hydroxylated anatase TiO2(001), with 4.7 terminal OH per nm², surface O atom (bonded to Ti, and to Si of the adsorbate; accepting an H bond from O; 0.1 Å above the adsorbate-free surface's top heavy atom) beside the adsorbed product of the step O-H* + SiH(NMe2)3 → O-SiH(NMe2)2* + HNMe2, coverage 0.78 per nm² / r²SCAN+rVV10 (remark: the real surface's full reconstruction is left out; the product may have lower forms) / O-Ti bond distance 1.86 Å / O–Si(ads) bond length 1.64 Å / H···A distance as acceptor A in O–H···A 1.66 Å
bixbyite In2O3 in Ia-3, Ti on In's site next to interstitial O, charge -1, C1 symmetry / r²SCAN / d(O–Ti) at the defect 1.787 Å / total spin magnetic moment 0 μB